Crystal & System & Functional & Remark & Shortest bond length Mo-Mo [Å] & Longest bond length Mo-Mo [Å] & Bond length Mo-C (to the adsorbate) [Å] \\
\hline
bare Mo(110) & surface Mo atom (bonded to 10 Mo, and to C of the adsorbate; level with the adsorbate-free surface's top heavy atom; one of 2 alike) beside the adsorbed product of the step OMe* → O* + CH3* (earlier: OMe is adsorbed alone), coverage 0.89 per nm² & r²SCAN+rVV10 & the product may have lower forms & 2.64 & 3.16 & 2.45 \\